DFT results

| Formula | System | Method | Remark | Result |
|---|---|---|---|---|
| amorphous In-Zn oxide (In:Zn = 1:3) | H atom (neighbours Zn at 1.70 Å (which has 3 O), In at 2.03 Å (5 O); nearest O at 2.49 and 2.59 Å; H at 1.84 Å) at an O vacancy holding two H (charge +1; as two H on metals; the missing O was bonded to 2 In and 2 Zn; nearest metals Zn at 1.8 Å, Zn at 2.4 Å, In at 2.5 Å, In at 2.6 Å and Zn at 2.7 Å) | r2SCAN | a learned potential made the glass; the structure isn't a minimum in HSE06; this form is never the stable one in HSE06 | s-projected atomic spin population (PAW sphere) 0.134 electrons |
| amorphous InGaZnO4 of low density (5.24 g/cm³) | O atom (neighbours Ga at 1.96 Å (which has 5 O), In at 2.07 Å (5 O), In at 2.08 Å (4 O); 3.39 Å from the defect) at an O vacancy (charge +1; the missing O was bonded to 2 In and 1 Ga; nearest metals In at 1.9 Å, In at 2.0 Å, Ga at 2.1 Å, Ga at 2.9 Å and In at 3.5 Å) | r2SCAN | a learned potential made the glass; this form is never the stable one in HSE06 | s-projected atomic spin population (PAW sphere) 0.007 electrons; α minus β p-electron population in the atom's PAW sphere 0.056 electrons |
| amorphous In-Ga oxide (In:Ga = 1:1) | In atom (neighbours O at 2.06, 2.11, 2.14, 2.17 and 2.30 Å; nearest metal Ga at 2.92 Å; 2.34 Å from the defect) at an O vacancy (charge +1; the missing O was bonded to 3 In and 1 Ga; nearest metals Ga at 2.1 Å, In at 2.1 Å, In at 2.3 Å, In at 2.5 Å and Ga at 3.3 Å) | LAK on r2SCAN geometries | a learned potential made the glass; this form is never the stable one in HSE06 | s-projected atomic spin population (PAW sphere) 0.010 electrons; α minus β p-electron population in the atom's PAW sphere 0.008 electrons; d-orbital spin population in the atom's PAW sphere 0.005 electrons |
| non-crystalline In–Ga–Zn oxide with [In]:[Ga]:[Zn] = 5:1:6 | In atom (neighbours O at 2.09, 2.12 and 2.13 Å; nearest metal Zn at 2.94 Å; 2.29 Å from the defect) with the most spin in its sphere at an O vacancy holding one H (charge 0; as H on metal; the missing O was bonded to 2 In and 2 Zn; nearest metals Zn at 1.9 Å, Zn at 2.1 Å, In at 2.1 Å, In at 2.3 Å and In at 3.7 Å) | r2SCAN | a learned potential made the glass; this form is never the stable one in HSE06 | s-projected atomic spin population (PAW sphere) 0.057 electrons; α minus β p-electron population in the atom's PAW sphere 0.054 electrons; d-orbital spin population in the atom's PAW sphere 0.004 electrons |
| non-crystalline In–Ga–Zn oxide with [In]:[Ga]:[Zn] = 1:2:1 | O atom (neighbours Ga at 1.83 Å (which has 5 O), In at 2.08 Å (5 O), In at 2.35 Å (5 O); 3.04 Å from the defect) at an O vacancy (charge +1; the missing O was bonded to 1 In and 2 Ga; nearest metals In at 1.7 Å, Ga at 2.0 Å, Ga at 2.0 Å, Ga at 3.6 Å and Ga at 3.8 Å) | HSE06 on r2SCAN geometries | a learned potential made the glass; this form is never the stable one in HSE06 | s-projected atomic spin population (PAW sphere) 0.007 electrons; α minus β p-electron population in the atom's PAW sphere 0.037 electrons |
| amorphous In-Ga oxide (In:Ga = 1:2) | O atom (neighbours Ga at 1.83 Å (which has 4 O), In at 2.09 Å (5 O), In at 2.23 Å (6 O); 2.51 Å from the defect) at an O vacancy holding two H (charge +1; as H2; the missing O was bonded to 4 Ga; nearest metals Ga at 1.9 Å, Ga at 2.2 Å, Ga at 2.3 Å, Ga at 2.3 Å and Ga at 3.3 Å) | r2SCAN | a learned potential made the glass; this form is never the stable one in HSE06 | s-projected atomic spin population (PAW sphere) 0.006 electrons; α minus β p-electron population in the atom's PAW sphere 0.043 electrons |
| amorphous In-Ga oxide (In:Ga = 2:1) | O atom (neighbours In at 2.09 Å (which has 3 O), In at 2.12 Å (6 O), In at 2.14 Å (5 O); 2.69 Å from the defect) at an O vacancy (charge +1; the missing O was bonded to 3 In; nearest metals In at 1.9 Å, In at 2.1 Å, In at 2.3 Å, In at 3.4 Å and In at 3.4 Å) | HSE06 on r2SCAN geometries | a learned potential made the glass; this form is never the stable one in HSE06 | s-projected atomic spin population (PAW sphere) 0.007 electrons; α minus β p-electron population in the atom's PAW sphere 0.044 electrons |
| non-crystalline In–Ga–Zn oxide with [In]:[Ga]:[Zn] = 1:4:1 | In atom (neighbours O at 2.14, 2.15, 2.17, 2.19, 2.22 and 2.39 Å; nearest metal Ga at 3.04 Å; 4.05 Å from the defect) at an O vacancy holding two H (charge +1; as H2; the missing O was bonded to 1 In and 2 Ga; nearest metals Ga at 2.1 Å, In at 2.5 Å, Ga at 2.6 Å, Ga at 2.9 Å and Ga at 3.4 Å) | HSE06 on r2SCAN geometries | a learned potential made the glass; this form is never the stable one in HSE06 | s-projected atomic spin population (PAW sphere) 0.002 electrons; α minus β p-electron population in the atom's PAW sphere 0.000 electrons; d-orbital spin population in the atom's PAW sphere 0.000 electrons |
| non-crystalline In–Ga–Zn oxide with [In]:[Ga]:[Zn] = 3:1:2 | H atom (neighbours Zn at 1.68 Å (which has 3 O), Zn at 1.79 Å (4 O); nearest O at 2.58 and 2.59 Å) at interstitial H (charge 0; as H on metal; nearest metals Zn at 1.7 Å, Zn at 1.8 Å, Zn at 3.0 Å, In at 3.6 Å and In at 3.7 Å) | LAK on r2SCAN geometries | a learned potential made the glass; the structure isn't a minimum in HSE06; this form is never the stable one in HSE06 | s-projected atomic spin population (PAW sphere) 0.082 electrons |
| amorphous In-Ga-Zn oxide (In:Ga:Zn = 4:1:1) | In atom (neighbours O at 2.06, 2.08, 2.12, 2.27 and 2.50 Å; nearest metal In at 3.19 Å; 2.26 Å from the defect) at an O vacancy (charge +1; the missing O was bonded to 3 In and 1 Zn; nearest metals In at 2.0 Å, In at 2.3 Å, Zn at 2.4 Å, In at 2.4 Å and Zn at 3.2 Å) | r2SCAN | a learned potential made the glass; it may ionize in a larger cell; this form is never the stable one in HSE06 | s-projected atomic spin population (PAW sphere) 0.013 electrons; α minus β p-electron population in the atom's PAW sphere 0.005 electrons; d-orbital spin population in the atom's PAW sphere 0.004 electrons |
| amorphous Ga-Zn oxide (Ga:Zn = 5:1) | Zn atom (neighbours O at 1.91, 2.00 and 2.08 Å; nearest metal Ga at 2.77 Å; 3.38 Å from the defect) at an O vacancy holding one H (charge 0; as H on metal; the missing O was bonded to 3 Ga; nearest metals Ga at 1.8 Å, Ga at 1.9 Å, Ga at 2.8 Å, Ga at 2.9 Å and Zn at 3.4 Å) | HSE06 on r2SCAN geometries | a learned potential made the glass; the structure isn't a minimum in HSE06; this form is never the stable one in HSE06 | s-projected atomic spin population (PAW sphere) 0.062 electrons; α minus β p-electron population in the atom's PAW sphere 0.051 electrons; d-orbital spin population in the atom's PAW sphere 0.005 electrons |
| amorphous Ga-Zn-O with Ga:Zn = 1:2 | O atom (neighbours Zn at 1.90 Å (which has 3 O), Zn at 1.97 Å (4 O), Ga at 2.07 Å (4 O), Zn at 2.11 Å (4 O); 2.58 Å from the defect) at an O vacancy (charge +1; the missing O was bonded to 1 Ga and 3 Zn; nearest metals Ga at 2.0 Å, Zn at 2.1 Å, Zn at 2.3 Å, Zn at 2.4 Å and Zn at 3.5 Å) | r2SCAN | a learned potential made the glass; this form is never the stable one in HSE06 | s-projected atomic spin population (PAW sphere) 0.010 electrons; α minus β p-electron population in the atom's PAW sphere 0.045 electrons |
| amorphous In-Ga-Zn oxide (In:Ga:Zn = 1:3:6) | Zn atom (neighbours O at 1.94, 1.95, 1.98 and 2.18 Å; nearest metal Ga at 2.78 Å; 2.96 Å from the defect) at interstitial H (charge 0; as H on metal; nearest metals Zn at 1.8 Å, Ga at 2.8 Å, Zn at 2.9 Å, Zn at 3.0 Å and Zn at 3.2 Å) | r2SCAN | a learned potential made the glass; the structure isn't a minimum in HSE06; this form is never the stable one in HSE06 | s-projected atomic spin population (PAW sphere) -0.001 electrons; α minus β p-electron population in the atom's PAW sphere -0.001 electrons; d-orbital spin population in the atom's PAW sphere 0.000 electrons |
| non-crystalline In–Ga–Zn oxide with [In]:[Ga]:[Zn] = 1:3:2 | In atom (neighbours O at 2.05, 2.19, 2.20, 2.20, 2.29 and 2.31 Å; nearest metal Zn at 2.96 Å; 3.79 Å from the defect) at an O vacancy (charge +1; the missing O was bonded to 2 Ga and 2 Zn; nearest metals Zn at 1.6 Å, Ga at 1.8 Å, Ga at 2.3 Å, Zn at 2.4 Å and Ga at 3.4 Å) | r2SCAN | a learned potential made the glass; this form is never the stable one in HSE06 | s-projected atomic spin population (PAW sphere) 0.002 electrons; α minus β p-electron population in the atom's PAW sphere 0.000 electrons; d-orbital spin population in the atom's PAW sphere 0.001 electrons |
| amorphous In-Zn oxide (In:Zn = 1:1) | In atom (neighbours O at 2.09, 2.11, 2.18 and 2.53 Å; nearest metal Zn at 3.16 Å; 2.14 Å from the defect) with the most spin in its sphere at an O vacancy (charge +1; the missing O was bonded to 3 In and 1 Zn; nearest metals In at 2.1 Å, In at 2.5 Å, Zn at 2.6 Å, In at 2.9 Å and Zn at 3.4 Å) | LAK on r2SCAN geometries | a learned potential made the glass; it may ionize in a larger cell; this form is never the stable one in HSE06 | s-projected atomic spin population (PAW sphere) 0.140 electrons; α minus β p-electron population in the atom's PAW sphere 0.079 electrons; d-orbital spin population in the atom's PAW sphere -0.004 electrons |
| non-crystalline In–Ga–Zn oxide with [In]:[Ga]:[Zn] = 2:1:1 | Ga atom (neighbours O at 1.84, 1.86, 1.87 and 1.89 Å; nearest metal In at 3.06 Å; 2.47 Å from the defect) at interstitial H (charge 0; as H on metal; nearest metals In at 1.9 Å, Ga at 2.5 Å, In at 3.0 Å, Zn at 3.2 Å and In at 3.3 Å) | HSE06 on r2SCAN geometries | a learned potential made the glass; the structure isn't a minimum in HSE06; this form is never the stable one in HSE06 | s-projected atomic spin population (PAW sphere) -0.002 electrons; α minus β p-electron population in the atom's PAW sphere -0.004 electrons; d-orbital spin population in the atom's PAW sphere 0.001 electrons |
| non-crystalline In–Ga–Zn oxide with [In]:[Ga]:[Zn] = 3:2:1 | In atom (neighbours O at 2.13, 2.15, 2.16, 2.17, 2.18 and 2.42 Å; nearest metal Ga at 2.86 Å; 5.12 Å from the defect) at an O vacancy holding one H (charge 0; as H on metal; the missing O was bonded to 1 Ga and 3 Zn; nearest metals Zn at 1.7 Å, Ga at 1.8 Å, Zn at 2.0 Å, In at 3.2 Å and Ga at 3.5 Å) | LAK on r2SCAN geometries | a learned potential made the glass; this form is never the stable one in HSE06 | s-projected atomic spin population (PAW sphere) 0.002 electrons; α minus β p-electron population in the atom's PAW sphere 0.003 electrons; d-orbital spin population in the atom's PAW sphere 0.002 electrons |
| non-crystalline In–Ga–Zn oxide with [In]:[Ga]:[Zn] = 2:1:3 | In atom (neighbours O at 2.05, 2.14, 2.20, 2.21 and 2.32 Å; nearest metal Zn at 3.02 Å; 2.32 Å from the defect) at an O vacancy (charge +1; the missing O was bonded to 1 In, 1 Ga and 1 Zn; nearest metals Ga at 2.0 Å, Zn at 2.2 Å, In at 2.3 Å, In at 2.9 Å and Zn at 3.2 Å) | LAK on r2SCAN geometries | a learned potential made the glass; this form is never the stable one in HSE06 | s-projected atomic spin population (PAW sphere) 0.005 electrons; α minus β p-electron population in the atom's PAW sphere 0.003 electrons; d-orbital spin population in the atom's PAW sphere 0.003 electrons |
| amorphous In-Zn-O with In:Zn = 1:2 | O atom (neighbours Zn at 1.89 Å (which has 2 O), Zn at 2.00 Å (4 O), Zn at 2.00 Å (4 O), Zn at 2.02 Å (4 O); 3.13 Å from the defect) at an O vacancy (charge +1; the missing O was bonded to 1 In and 3 Zn; nearest metals Zn at 1.9 Å, Zn at 2.5 Å, In at 2.5 Å, Zn at 2.7 Å and Zn at 3.0 Å) | LAK on r2SCAN geometries | a learned potential made the glass; this form is never the stable one in HSE06 | s-projected atomic spin population (PAW sphere) 0.004 electrons; α minus β p-electron population in the atom's PAW sphere 0.054 electrons |
| amorphous Ga-Zn-O with Ga:Zn = 1:1 | Ga atom (neighbours O at 1.92, 1.96, 2.02, 2.08, 2.10 and 2.21 Å; nearest metal Zn at 2.96 Å; 4.66 Å from the defect) at an O vacancy (charge +1; the missing O was bonded to 1 Ga and 2 Zn; nearest metals Zn at 1.7 Å, Ga at 1.9 Å, Zn at 2.1 Å, Ga at 3.1 Å and Ga at 3.4 Å) | LAK on r2SCAN geometries | a learned potential made the glass; this form is never the stable one in HSE06 | s-projected atomic spin population (PAW sphere) 0.001 electrons; α minus β p-electron population in the atom's PAW sphere 0.001 electrons; d-orbital spin population in the atom's PAW sphere 0.000 electrons |
| amorphous In-Ga-Zn oxide (In:Ga:Zn = 3:1:1) | O atom (neighbours Ga at 2.10 Å (which has 5 O), In at 2.16 Å (6 O), In at 2.17 Å (6 O), In at 2.28 Å (4 O); 3.08 Å from the defect) at an O vacancy (charge +1; the missing O was bonded to 4 In; nearest metals In at 2.1 Å, In at 2.2 Å, In at 2.6 Å, In at 2.6 Å and In at 3.7 Å) | HSE06 on r2SCAN geometries | a learned potential made the glass; it may ionize in a larger cell; this form is never the stable one in HSE06 | s-projected atomic spin population (PAW sphere) 0.007 electrons; α minus β p-electron population in the atom's PAW sphere 0.038 electrons |
| amorphous Ga2O3 | O atom (neighbours Ga at 1.85 Å (which has 3 O), Ga at 1.87 Å (5 O), Ga at 1.95 Å (5 O); 3.43 Å from the defect) at an O vacancy holding one H (charge 0; as H on metal; the missing O was bonded to 3 Ga; nearest metals Ga at 1.8 Å, Ga at 2.2 Å, Ga at 2.2 Å, Ga at 3.0 Å and Ga at 3.2 Å) | HSE06 on r2SCAN geometries | a learned potential made the glass; this form is never the stable one in HSE06 | s-projected atomic spin population (PAW sphere) 0.005 electrons; α minus β p-electron population in the atom's PAW sphere 0.034 electrons |
| amorphous Ga-Zn-O with Ga:Zn = 1:5 | O atom (neighbours Ga at 1.88 Å (which has 4 O), Ga at 1.89 Å (4 O), Zn at 2.06 Å (3 O), Zn at 2.31 Å (4 O); 3.66 Å from the defect) at an O vacancy holding one H (charge 0; as H on metal; the missing O was bonded to 1 Ga and 3 Zn; nearest metals Ga at 1.6 Å, Zn at 2.0 Å, Zn at 2.1 Å, Zn at 2.8 Å and Ga at 3.2 Å) | r2SCAN | a learned potential made the glass; this form is never the stable one in HSE06 | s-projected atomic spin population (PAW sphere) 0.005 electrons; α minus β p-electron population in the atom's PAW sphere 0.030 electrons |
| amorphous In-Ga-O with In:Ga = 1:5 | O atom (neighbours Ga at 1.85 Å (which has 2 O), Ga at 1.88 Å (5 O), Ga at 1.93 Å (5 O); 3.0 Å from the defect) at an O vacancy holding one H (charge 0; as H on metal; the missing O was bonded to 3 Ga; nearest metals Ga at 1.8 Å, Ga at 2.1 Å, Ga at 2.3 Å, Ga at 3.2 Å and Ga at 3.3 Å) | LAK on r2SCAN geometries | a learned potential made the glass; it may ionize in a larger cell; this form is never the stable one in HSE06 | s-projected atomic spin population (PAW sphere) 0.008 electrons; α minus β p-electron population in the atom's PAW sphere 0.056 electrons |